Computed values

| Crystal | Space group | Case | observed | Method | Remark | Formation energy [eV per atom] |
|---|---|---|---|---|---|---|
| Cu2AgNi | P4/mmm | - | - | DFT-PBE | doubtful: it includes the strain energy of another functional's geometry | 0.15 |
| NbTaLiNaO6 | R3 | 1/1 SL | - | DFT-PBEsol | doubtful: it includes the strain energy of another functional's geometry | -2.62 |
| NiCoFe2B4 | Pmc21 | 2/2 SL | - | DFT-PBEsol | - | -0.44 |
| In2AlScN4 | P2/c | 2/2 SL | - | DFT-PBE | - | -0.50 |
| MgCdZn2O4 | P4/mmm | 1 + 1 superlattice | - | DFT-PBE | doubtful: it includes the strain energy of another functional's geometry | -1.47 |
| V2SSeTe2 | P3m1 | - | - | r2SCAN+rVV10 | doubtful: it includes the strain energy of another functional's geometry | -0.66 |
| Pb2CGe | P63mc | - | - | DFT-PBE | - | 0.99 |
| PbTaS2 | P63/mmc | - | - | DFT-PBEsol | - | -0.96 |
| hexagonal Lu2O3 | - | - | Lu2O3 (body-centred cubic, Ia-3): formation enthalpy = -448.9 kcal/mol (298.15 K) | MACE-MPA-0 (machine-learned potential) | - | -3.77 |
| Ni2BaAsP | Cmmm | 1/1 SL | - | WC | doubtful: it includes the strain energy of another functional's geometry | -0.75 |
| CdCaCl4 | C2/m | - | - | PBE+D3(BJ) | - | -1.87 |
| PbHgCs2F6 | P4/mmm | 2/2 SL | - | DFT-PBE | - | -2.26 |